rigid-ion Morse (force field) predicts that Mg₄CoNiO₆ (space group C2/m) has a speed of sound (shear waves, polycrystal) of 4.741 km s⁻¹ and a Debye temperature from elastic wave velocities of 740.6 K.
rVV10 predicts that BaO4Br2 (space group Ccce) has a speed of sound (shear waves, polycrystal) of 1.742 km s⁻¹ and a Debye temperature from elastic wave velocities of 216.9 K.
PET-OMAD-S+D3(BJ) (machine-learned potential) gives Mg₃HfTi₂Ir₃Al₃ (space group Imm2) a speed of sound (shear waves, polycrystal) of 2.642 km s⁻¹ and a Debye temperature from elastic wave velocities of 358.1 K.
PET-OMat-S (machine-learned potential) gives Gd₃Rb₂TlS₆ (space group C2/m) a speed of sound (shear waves, polycrystal) of 2.223 km s⁻¹ and a Debye temperature from elastic wave velocities of 242.1 K.
GGA-PBEsol predicts that HgBiOSe (space group C2) has a speed of sound (shear waves, polycrystal) of 1.417 km s⁻¹ and a Debye temperature from elastic wave velocities of 167.9 K.
GGA-PBEsol predicts that Ga₂SSe₂ (space group Cm) has a speed of sound (shear waves, polycrystal) of 2.123 km s⁻¹ and a Debye temperature from elastic wave velocities of 245.2 K.
GFN1-xTB (tight binding) gives In4AlGaN6 (space group Pm) a speed of sound (shear waves, polycrystal) of 2.500 km s⁻¹ and a Debye temperature from elastic wave velocities of 333.7 K.
PET-MAD-S 1.6 (machine-learned potential) gives Al₃InSi₂S₂ (space group C2) a speed of sound (shear waves, polycrystal) of 3.212 km s⁻¹ and a Debye temperature from elastic wave velocities of 376.7 K.
PET-OMat-S (machine-learned potential) gives Y₂Fe₄SiGe₃ (space group Amm2) a speed of sound (shear waves, polycrystal) of 2.931 km s⁻¹ and a Debye temperature from elastic wave velocities of 387.5 K.
r2SCAN meta-GGA gives Au₃Cu₂Ag (space group C2/m) a speed of sound (shear waves, polycrystal) of 1.378 km s⁻¹ and a Debye temperature from elastic wave velocities of 186.3 K.
GGA-PBEsol gives Zr₄SiGe₃Te₂Se₂ (space group Fmm2) a speed of sound (shear waves, polycrystal) of 3.011 km s⁻¹ and a Debye temperature from elastic wave velocities of 366.4 K.
GGA-PBEsol predicts that BaIn2S2Se2 (space group Cccm) has a speed of sound (shear waves, polycrystal) of 1.858 km s⁻¹ and a Debye temperature from elastic wave velocities of 200.4 K.
MACE-MPA-0 (machine-learned potential) predicts that BaSr₂Cu₆Al₃ (space group C2/m) has a speed of sound (shear waves, polycrystal) of 2.330 km s⁻¹ and a Debye temperature from elastic wave velocities of 273.6 K.
r2SCAN meta-GGA predicts that InGaAlBAs₃N (space group P1) has a speed of sound (shear waves, polycrystal) of 3.208 km s⁻¹ and a Debye temperature from elastic wave velocities of 404.2 K.
GGA-PBEsol predicts that Li2ZnSiS2Se2 (space group C2) has a speed of sound (shear waves, polycrystal) of 2.370 km s⁻¹ and a Debye temperature from elastic wave velocities of 289.6 K.
GGA-PBEsol gives Ba3BrCl5 (space group Amm2) a speed of sound (shear waves, polycrystal) of 1.669 km s⁻¹ and a Debye temperature from elastic wave velocities of 181.1 K.